LAK on r²SCAN geometries gives an O atom (bonded to 3 Ga at 1.82 to 2.03 Å) in amorphous In-Ga mixed oxide with a molar In-to-Ga ratio of 1:2 (quenched structure 1, no defects) (remark: such values missed their lab check; a learned potential made the glass) a nuclear quadrupole coupling constant C_Q of ¹⁷O of 4.90 MHz.
HSE06 on r²SCAN geometries predicts that an O atom (bonded to 2 Ga and 2 Zn at 1.84 to 2.15 Å) in amorphous Ga-Zn oxide (Ga:Zn = 2:1) (defect-free, quenched sample 2) (remark: such values missed their lab check; a learned potential made the glass) has a nuclear quadrupole coupling constant C_Q of ¹⁷O of 3.00 MHz.
r2SCAN meta-GGA predicts that an O atom (bonded to 2 In and 1 Zn; 3.59 Å from the defect) at interstitial H (charge -1; as a hydroxyl; nearest metals In at 2.5 Å, Zn at 2.5 Å, In at 2.8 Å, Ga at 2.9 Å and In at 3.0 Å) in amorphous InGaZnO4 of low density (4.75 g/cm³) (remark: such values missed their lab check; a learned potential made the glass; metals trap two of the electrons, and in HSE06 such forms are almost never as stable as charge +1) has a nuclear quadrupole coupling constant C_Q of ¹⁷O of 5.57 MHz and an asymmetry parameter η of the electric field gradient tensor of 0.50.
LAK on r²SCAN geometries predicts that an O atom (bonded to 2 In and 2 Ga; 2.69 Å from the defect) at an O vacancy holding two H (charge 0; as two H on metals; the missing O was bonded to 2 Ga and 1 Zn; nearest metals Ga at 1.9 Å, Zn at 1.9 Å, Ga at 2.2 Å, Ga at 2.8 Å and In at 3.6 Å) in In-Ga-Zn oxide (amorphous, 2:1:1 metal atomic ratio) (remark: such values missed their lab check; a learned potential made the glass; includes a lasting rearrangement of the glass; the sign means little, as η is near 1) has a nuclear quadrupole coupling constant C_Q of ¹⁷O of 1.45 MHz.
HSE06 on r²SCAN geometries predicts that an O atom (bonded to 2 In and 2 Zn; 3.06 Å from the defect) at an O vacancy holding one H (charge -1; as H on metal; the missing O was bonded to 1 In, 2 Ga and 1 Zn; nearest metals Zn at 1.8 Å, In at 2.2 Å, Ga at 2.4 Å, Ga at 3.1 Å and Zn at 3.4 Å) in In-Ga-Zn oxide (amorphous, 1:2:1 metal atomic ratio) (remark: such values missed their lab check; a learned potential made the glass; it may ionize in a larger cell; metals trap two of the electrons, and in HSE06 such forms are almost never as stable as charge +1) has a nuclear quadrupole coupling constant C_Q of ¹⁷O of -1.60 MHz.
HSE06 on r²SCAN geometries predicts that an O atom (bonded to 1 In, 1 Ga and 1 Zn; 3.26 Å from the defect) at interstitial H (charge +1; as a hydroxyl; nearest metals Ga at 2.4 Å, Zn at 2.5 Å, Ga at 2.9 Å, In at 3.0 Å and In at 3.0 Å) in amorphous In-Ga-Zn oxide (In:Ga:Zn = 1:3:2) (remark: such values missed their lab check; a learned potential made the glass) has a nuclear quadrupole coupling constant C_Q of ¹⁷O of 4.67 MHz.
HSE06 on r²SCAN geometries gives an O atom (bonded to 2 In and 1 Zn at 1.92 to 2.13 Å) in amorphous In-Ga-Zn oxide (In:Ga:Zn = 3:1:2) (defect-free, quenched sample 2) (remark: such values missed their lab check; a learned potential made the glass; the sign means little, as η is near 1) a nuclear quadrupole coupling constant C_Q of ¹⁷O of 5.70 MHz.
r2SCAN meta-GGA predicts that an O atom (bonded to 3 In and 1 Zn at 1.92 to 2.33 Å) in In-Ga-Zn oxide (amorphous, 5:1:6 metal atomic ratio) (quenched structure 4, no defects) (remark: such values missed their lab check; a learned potential made the glass) has a nuclear quadrupole coupling constant C_Q of ¹⁷O of -2.28 MHz and an asymmetry parameter η of the electric field gradient tensor of 0.71.